Computed values

rhombohedral LiBiO3 (R-3c, No. 167)
functional: revPBE
heat of formation: -0.96 eV/atom

cubic DyMn4Sb12 (Im-3, No. 204)
functional: PBE
heat of formation: -0.09 eV/atom